Calculated properties

According to optB88-vdW//rev-vdW-DF2, SiH₄(ad) → SiH₃(ad) + H(ad) on Cp/Mo(110) (Cp precoverage 2.3 × 10¹⁴ cm⁻²) (lateral cell area: 1.75 nm²) (remark: the same calculation in rev-vdW-DF2 missed its lab check on clean surfaces' barriers; the clean surface's value is doubtful; the clean surface's cell may differ in width) has a transition-state destabilisation relative to the clean surface, both energies referenced to the gas (positive = less stable) of -0.04 eV. According to B2GP-PLYP-D3(BJ)//ωB97X-D3(BJ), the gas-phase dissociative ionization e⁻ + PdCl2(tmeda) → PdCl(tmeda) + Cl⁺ + 2 e⁻ (tmeda: tetramethylethylenediamine) (remark: not checked against measurements) has a thermodynamic energy threshold E_thr at 0 K of 16.27 eV. At the r2SCAN+rVV10 level, the etch step F2(g) → F (on a further Br) + F (on the site's neighbour Br), with the surface's Si-Br parted (the first reaction of F2 near the Si-Si back bond of (*Si)2SiBr2; once the site has reacted with 1 Br2) on (2×1)-reconstructed Si(100) surface with each dimer atom capped by a single Br (1.18 nm² slab model) (remark: includes the strain of a crowded layer; its k-points omit Γ, so the gap may be too wide; one ligand starts as a bridge to another atom) shows a highest occupied level of the slab relative to the vacuum level before reaction of -5.82 eV and an E_LUMO (slab, before reaction, vs. vacuum) of -4.41 eV. According to harmonic transition-state theory on optB88-vdW//rev-vdW-DF2, the reaction Ni(iPr-dad)2* → Ni(iPr-dad)* + iPr-dad* on Ni/Si-terminated NiSi(111) precovered with 2.6 H per nm² (1.54 nm² cell, iPr-dad: 1,4-diisopropyl-1,4-diazabutadiene) (remark: the same calculation in rev-vdW-DF2 missed its lab check on clean surfaces' barriers; the layer rearranges into a higher form than its reference, and a lower one may exist; any barrier to entering the layer is left out; DFT didn't follow the whole path; the saddle is mainly another motion than the bond's breaking; may be too fast, as any rise to the separated fragments isn't counted) has a decadic logarithm of the reactive sticking coefficient at 300 °C in the absence of blocking by the layer of -2.7. At the TASK on r2SCAN geometries level, InAlP2 (P-4m2) with Zn on 12.5% of the Al sites (1.4×10²¹ cm⁻³) (ordered alloy, periodic array of neutral dopants, at the undoped r2SCAN lattice, no spin-orbit coupling) (remark: not checked against measurements) shows a carrier group velocity at the Fermi surface divided by that of the pristine host band, corrected for the array's zone folding of 1.03, an unfolded-band spectral weight at kF of 75 %, a fraction of the band's weight on zinc at the Fermi surface of 4.8 % and a site-projected band weight at the Fermi surface (replaced atom, before doping) of 0.7 %. According to rev-vdW-DF2, SiH₄* → SiH₃* + H* on Si-terminated PtSi(011) (b < a < c) with 17.7 Pt nm⁻² preadsorbed (lateral cell area: 1.58 nm²) (remark: this method missed its lab check on clean surfaces' barriers; the saddle has no imaginary mode on a rigid slab) has a transition-state energy referenced to the vapor-phase reactant of -0.18 eV. According to ωB97M-V//ωB97X-D3(BJ), the gas-phase oxidative addition Ru(chd)(CO)2 + HF → RuH(chd)F(CO)2 (chd: 1,3-cyclohexadiene) has an Eckart-barrier tunneling enhancement factor at the highest saddle point at 100 °C of 2.4, an Eckart-barrier tunneling enhancement factor at the highest saddle point at 200 °C of 1.7, an Eckart-barrier tunneling enhancement factor at the highest saddle point at 300 °C of 1.4 and an Eckart-barrier tunneling enhancement factor at the highest saddle point at 400 °C of 1.3. At the optB88-vdW on rev-vdW-DF2 geometries level, an ordered monolayer of the thiol C2H6S (R-SH → RS* + H*, R = ethyl, H* on a surface anion) on pristine AlN(101̄0) (remark: this kind of calculation missed its lab check) shows a surface coverage that minimizes the energy per molecule (out of 2.59, 3.24 and 4.32) of 3.24 molecules/nm². According to RPBE ΔSCF on r2SCAN+rVV10 geometries, an O atom (bonded to C; one of 2 alike) of intact adsorbed CoCp(CO)2 on bare Al(111) (coverage 0.91 per nm²) (remark: its lab check passed, but had no case like this; partly dissociated, with a bond stretched by over 18%) has an O 1s binding energy (referenced to the Fermi level, calibrated to one measured line) of 532.43 eV. At the RPBE//rev-vdW-DF2 level, BH₃* → BH₂* + H* on Ru(0001) precovered with 6.9 Cl/nm² (lateral cell area: 1.02 nm²) (remark: the saddle has no imaginary mode on a rigid slab; the saddle is mainly another motion than the bond's breaking) shows an ETS − EIS, with the adsorbed reactant as initial state of 0.13 eV, an Ea,rev (from separately adsorbed products) of 0.38 eV and a transition-state destabilisation relative to the clean surface, both energies referenced to the gas (positive = less stable) of 1.38 eV. According to HSE, Be_{Ga}–Hf_{Ga} in beta-Ga₂O₃ (charge +1, spin 1/2, on the Ga site with 4 O at a mean 1.84 Å and the Ga site with 6 O at a mean 2.00 Å, about C1 symmetry, nucleus: O with 1 Be at 1.87 Å and 2 Ga at 2.11 Å, with the most spin) has an atomic p spin population ρp (PAW sphere) of 0.722 electrons. According to HSE06 on r2SCAN geometries, the recoil ejection of HfBr from the surface of amorphous HfO₂ initially with 6.7 OH per nm², after 0.8 per nm² of the OH were replaced with Br (outward momentum normal to the surface imparted to the entire HfBr moiety, attached via 6 Hf–O bonds with its Hf lying 2.37 Å beneath the topmost atom, 1.19 nm² simulation cell, 0 K) (remark: not checked against measurements; a learned potential made the glass) has a ΔE for removal of neutral HfBr to infinity (all atoms frozen) of 20.99 eV. At the HSE06 on r2SCAN geometries level, an O atom (bonded to 3 In and 1 Ga; 3.25 Å from the defect) at an O vacancy with one H 6.8 Å away (charge +1; as H on metal; the missing O was bonded to 2 In, 1 Ga and 1 Zn; the metals nearest to the vacant site are Zn at 1.9 Å, In at 1.9 Å, Ga at 2.3 Å, In at 2.5 Å and In at 3.4 Å) in amorphous In-Ga-Zn oxide (In:Ga:Zn = 3:2:1) (remark: such values missed their lab check; a learned potential made the glass; includes a lasting rearrangement of the glass) shows a nuclear quadrupole coupling constant C_Q of ¹⁷O of 2.03 MHz. At the RPBE//rev-vdW-DF2 level, F atom transfer from adsorbed AlClF to the Al-terminated NiAl(100) surface, leaving AlCl* shows an ETS − EIS, with the adsorbed reactant as initial state of 0.34 eV. According to rev-vdW-DF2, the CHCHCCHCH adsorbate on Rh(100) has a shortest C–Rh bond length between adsorbate and surface of 2.02 Å, a C–H bond length in the adsorbate of 1.10 Å and a longest intra-adsorbate C-C bond length of 1.44 Å. According to r2SCAN ΔSCF on r2SCAN+rVV10 geometries, an O atom (in OS; bonded to S) of reacted SOCl2 (split into ClOS (on Ir and O) and Cl (on Ir)) on Ir(111), with a quarter layer of O in fcc hollows (2×2) (coverage 0.98 per nm²) (remark: not checked against measurements; other products may be lower) has an O 1s BE shift (after adding the work function of the surface without adsorbates, reference: O attached to S in SOCl₂ vapor) of -2.73 eV, an O 1s BE shift, initial-state part (adsorbate-free surface WF added, reference: O bonded to S in gas-phase SOCl₂) of 0.13 eV and an electronic relaxation part of the work-function-corrected oxygen 1s XPS shift vs. O attached to S in SOCl₂ vapour (Φ of the adsorbate-free surface added) of -2.86 eV. At the rev-vdW-DF2 level, an adlayer of CH₃O on the Al termination of Ni₂Al₃(101̄1) (lateral cell area: 1.21 nm²) (remark: not checked against measurements; the surface itself rearranges; at best metastable in rev-vdW-DF2; may be far too high, as forms that rebuild the surface were set aside) shows a Ē_f per adsorbate (θ = 13.2 nm⁻², zero of energy: CH₄(g), H₂O(g), H₂(g)) of 0.50 eV. According to LAK on r2SCAN geometries, the P63mc phase of AlN incorporating 1.3×10²¹ C atoms per cm³ in place of 2.78% of its Al atoms (neutral dopant array, unrelaxed cell (undoped r2SCAN lattice), site symmetry m, SOC off) (remark: not checked against measurements) has a doping-induced shift of the lowest level of the split valence band edge (minority spin) of -0.385 eV, a spectral weight of the lowest minority-spin level formed by the splitting of the top of the valence band of 12 %, a ΔE on doping, 2nd-lowest split VBM level (minority spin) of 0.051 eV and a minority-spin spectral weight of the second-lowest VBM sublevel of 79 %. At the HSE level, Cr on B's site in BN (F-43m) (charge 0, spin 3/2, about C2v symmetry, nucleus: B with 4 N at 1.53 to 1.58 Å, 2.66 Å from the atom with the most spin, mean of 4 alike) (remark: in a test radical the isotropic part was over 25% off the all-electron value) shows an a_iso(¹¹B) of 6.26 MHz and a ¹¹B anisotropic hyperfine constant b (A∥ = a + 2b) of 1.30 MHz. According to DD-PBE0 on HSE06 geometries, Si_{Hf}–Ta_{Hf} in ordered Hf₀.₅Zr₀.₅O₂ (Pc) (polar orthorhombic phase, Hf and Zr in alternate (001) planes, charge 0, spin 1/2, about C1 symmetry, nucleus: Ta with 7 O at 1.95 to 2.39 Å, part of the defect and with the most spin) (remark: transition-metal guests' couplings missed their lab check; this charge is never the stable one; the orbital term is left out, and may be large; the isotropic part lacks core polarization) has a dipolar hyperfine coupling constant of ¹⁸¹Ta (T in A∥ = a_iso + 2T) of -73.6 MHz. At the r2SCAN+rVV10 level, the P21/c monoclinic phase of HfO₂ with Sc dopants on 9.38% of cation sites and P co-dopants on 9.38% (relaxed lattice parameters and positions (zero stress), one Hf₂₆Sc₃P₃O₆₄ SQS, no configurational averaging) (remark: not checked against measurements) shows a relative energy with respect to the ferroelectric Pca2_1 phase of -31.3 meV per formula unit. At the optB88-vdW//rev-vdW-DF2 level, the reaction Al(C2H5)3F* → Al(C2H5)2F* + C2H5* on Al/Ru-terminated RuAl(110) (remark: this method puts whole depositions too far uphill; a bond is so stretched that an adsorbate may be little more than its pieces) shows a reaction energy with each species adsorbed separately of -0.56 eV. At the HSE06 on r2SCAN geometries level, an In atom (neighbours O at 2.09, 2.10, 2.15, 2.15 and 2.20 Å; nearest metal Zn at 2.99 Å; 2.35 Å from the defect) at an O vacancy (charge +2; the missing O was bonded to 4 In; nearest metals In at 2.2 Å, In at 2.3 Å, In at 2.4 Å, In at 2.8 Å and Zn at 3.2 Å) in amorphous In-Zn oxide (In:Zn = 1:1) (remark: such values missed their lab check, which had only other elements; a learned potential made the glass) shows a QCC C_Q for In-115 of 356 MHz and an electric-field-gradient (EFG) asymmetry η of 0.01. At the r2SCAN+rVV10 level, an adatom of Cu on free-standing monolayer 1T-SnS2 (remark: at one charge the adatom has sunk in, nearly as a split interstitial; such values missed their lab check) shows a (+1/+2) CTL above the VBM of -0.77 eV, a (+1/+2) CTL below the CBM of 2.73 eV and an ε(+2/+1) vs. vacuum of -7.89 eV.